DFT results

crystal, space group, theory, remark, result
tetragonal Sr₂Rh₃PdBi₄, P4̄m2, r²SCAN+rVV10, -, states at the Fermi level 0.58 per eV per atom
Hf10NbAlSb4, I422, r²SCAN, -, plasma frequency 2.46 eV; rms Fermi velocity 2.57 ×10⁵ m/s; resistivity times mean free path 21.9 ×10⁻¹⁶ Ω m²; lowest plasma frequency 1.92 eV; highest plasma frequency 3.28 eV; resistivity times mean free path along best axis 13.5 ×10⁻¹⁶ Ω m²
LaPtAl2, Cmcm, r²SCAN, -, volume 21.4 Å³ per atom
trigonal Ba₃PuTi₂O₉, P3̄m1, r²SCAN+U, -, "sizes of spin moments (with spin-orbit coupling, Pu) 3.33 μB"
trigonal AgZnAl, P3m1, r²SCAN, -, plasma frequency 6.39 eV; rms Fermi velocity 10.0 ×10⁵ m/s; resistivity times mean free path 13.2 ×10⁻¹⁶ Ω m²; lowest plasma frequency 6.00 eV; highest plasma frequency 6.57 eV; resistivity times mean free path along best axis 12.2 ×10⁻¹⁶ Ω m²
monoclinic Cs₄MoF₇, C2/m, r²SCAN+U, -, mean field temperature 74 K; Curie Weiss temperature -74 K; magnon bandwidth 13 meV; fastest magnon speed 8.1 km/s
monoclinic K₂Sr₂TeO₆, C2/m, r²SCAN, -, hole mass (along b) 3.6 m_e; hole mass (at 5° from a) 5.8 m_e; hole mass (at 5° from the normal to the ab plane) 14 m_e
chinleite-(Nd) (NaNd(SO₄)₂·H₂O), -, r²SCAN shifted to the HSE06 gap, 4f levels left out, onset of direct absorption at 1 per μm 8.18 eV; theoretical onset above band gap 0.39 eV; onset of direct absorption at 10 per μm 8.30 eV; direct absorption at 589 nm 0.00 per μm; efficiency of an ideal solar cell 0.5 μm thick by direct absorption 0.0 %
Y8PtIn3, P63mc, r²SCAN, -, formation energy -0.64 eV per atom
tetragonal In₈Sb, I4/mmm, r²SCAN, -, states at the Fermi level per eV per atom of its element (In 5s) 0.12; states at the Fermi level per eV per atom of its element (In 5p) 0.32; states at the Fermi level per eV per atom of its element (Sb 5s) 0.085; states at the Fermi level per eV per atom of its element (Sb 5p) 0.46
hexagonal NbVCP, P6̄m2, r²SCAN, -, states at the Fermi level 0.37 per eV per atom
orthorhombic Cs₂TiTeSe₂, Cmcm, r²SCAN+rVV10, -, field gradient Vzz (Cs) 5.85 ×10²¹ V/m²; field gradient's asymmetry (Cs) 0.79; quadrupole coupling size (Cs) 0.485 MHz; highest NQR line (Cs) 0.097 MHz; field gradient Vzz (Ti) 2.54 ×10²¹ V/m²; field gradient's asymmetry (Ti) 0.57